{"formula": "ordered SrNi2Mg1.5Zn1.5", "sg": "P6/mmm", "xc": "HISS", "calculated electronic band gap [eV]": 0.00}
{"formula": "CaTaNbIr3", "sg": "I4/mmm", "xc": "PBEsol+DMFT", "largest long-lived d-shell local moment in the paramagnetic state [Bohr magnetons]": 0.142, "maximum short-time (τ = 0) d-shell moment [Bohr magnetons]": 1.714, "mass enhancement m*/m": 1.039}
{"formula": "Ti3RuCoCu", "sg": "I4/mmm", "case": "+0.75% biaxial strain in the (001) plane", "xc": "r2SCAN", "cell length a [Å]": 4.332, "lattice parameter c [Å]": 18.15, "D_calc [g/cm^3]": 7.160, "nearest-neighbor distance averaged over all atoms [Å]": 2.629, "min. Cu–1NN distance [Å]": 2.654, "distance from copper to the furthest atom in its first coordination sphere [Å]": 3.063}
{"formula": "C7H5Br2NO2", "sg": "P-1", "case": "at 2 GPa", "xc": "HSE06+D3(BJ)", "remark": "doubtful", "electron effective mass m* [m_0]": 4.27}